Calculated properties

compound, symmetry, system, functional, remark, result
h-boron nitride, -, "beryllium–vacancy defect pair (BeB–VN), at the measured lattice, charge +1, spin 1/2, about Cs symmetry, nucleus: N with 3 B at 1.38 to 1.48 Å, 1.38 Å from the atom with the most spin, mean of 2 alike, the higher in isotropic coupling's size of 2 such", HSE06, this charge is never the stable one, smallest-magnitude principal value of the ¹⁴N hyperfine tensor 4.37 MHz; nitrogen-14 hyperfine interaction tensor eigenvalue with the middle absolute value 5.31 MHz; principal ¹⁴N hyperfine coupling constant of largest magnitude 11.5 MHz; core polarisation term of the ¹⁴N isotropic HFCC -1.27 MHz
a free-standing (0001) film of 6 cation layers cut from wurtzite (P63mc) AlN, -, "2×2 cell, with 4 × (OH⁻ added on the positive face and H⁺ added on the negative face) per 33 Å² cell", r2SCAN on r2SCAN+rVV10 geometries, "not checked against measurements; unsure, as the film's gap is nearly or fully closed in r2SCAN+rVV10; includes the effect of the field from its faces' net charge; the bare film is only metastable", formation energy per pair of surface charges from the clean film and H2O (negative when energetically favoured) -4.287 eV
gaseous LaEt2(NH2)⁻, -, "doublet, anion of: amidodiethyllanthanum", ωB97X-D3(BJ), -, ZPVE 3.993 eV
hydrogenated amorphous silicon carbide (SiC:H) with 42% H (modelled as Si40C44H60), -, "reaction Si-Si + H2S → Si-SH + H-Si of one molecule with one Si-Si bond, at one 2.39 Å bond picked as typical, with the attacked Si bonded to 1 H, 2 C and 1 Si, and the leaving Si to 2 C and 2 Si at angles of 95°, 115° and 130° to the bond", PBE0-D3(BJ) on r2SCAN+rVV10 geometries, "barely checked against measurements; the glass is a bond-switching model; other bonds change too; probably about 0.2 eV too low, to judge by coupled cluster on molecules", saddle-point energy (isolated molecule + pristine glass taken as zero) 2.80 eV; barrier to reaction from the molecule's energetically most favourable state beside the bond 2.67 eV
(100) face of bare copper, -, "ordered monolayer of the amine C10H6F17N (R-NH2 → RNH2*, R = 1H,1H,2H,2H-perfluorodecyl), coverage 2.63 molecules nm⁻², 1 per surface cell", rev-vdW-DF2, not checked against measurements, "ΔE_rxn per molecule (vs uncoated surface + gas, negative if favourable) -1.48 eV; grafting energy per unit area from the vapour onto the ungrafted surface (negative = favourable) -3.9 eV/nm²; work function of the bare surface 4.81 eV"
monoclinic zirconia, -, "carbon–chlorine defect pair (CO–ClO), lowest formation energy configuration for each q", HSE06, not checked against measurements, "variation in defect formation energy with Fermi level at the top of the valence band, charge state +3, isotropic volume change of -1.5% 146 meV; variation in defect formation energy with Fermi level at the top of the valence band, charge state +3, isotropic volume change of +1.5% -213 meV; formation enthalpy change of the defect in charge state +3 with -2% equibiaxial strain in the (001) plane, Fermi energy at the valence-band edge -81 meV; formation enthalpy change of the defect in charge state +3 with +2% equibiaxial strain in the (001) plane, Fermi energy at the valence-band edge -159 meV; formation energy change ΔE_form at the VBM for defect charge +3 (uniaxial stress ∥ [100], -1% strain) -32 meV; formation energy change ΔE_form at the VBM for defect charge +3 (uniaxial stress ∥ [100], +1% strain) 16 meV"
ZnTe, F-43m, "Rh on Zn's site, in the growth that favours it most, with chemical potentials relative to the elements of -0.35 eV for Rh and -0.52 eV for Zn", r2SCAN+rVV10 with HSE06 band edges, the defect may not keep this charge in a larger cell; not checked against measurements, ΔEf(q = -3) with the Fermi energy at the VBM 8.20 eV
wurtzite polymorph of Al0.75Sc0.25N with P substituting for 4.17 of every 100 anions, -, "cell relaxed to zero stress, single Al36Sc12P2N46 SQS, lowest-energy polarization inversion path found with no imposed uniformity, 48 f.u.", PBEsol, not checked against measurements, polarization reversal barrier 74.9 meV per formula unit